First-principles data

non-SCC DFTB (tight binding) predicts that alpha-quartz SiO$_{2}$ (P3$_{2}$21) has a relative energy vs. the Cc polymorph of -6.48 meV/atom.